First-principles data

crystal; symmetry; case; functional; result
SnGe; R-3m; ε_biax = +2% in the (0001) plane, all other strains zero; hybrid DFT (HSE06); computed band gap E_g 0.00 eV
V4Pt; R-3m; -; DFT-PBEsol; ρ(300 K) 27.7 μΩ·cm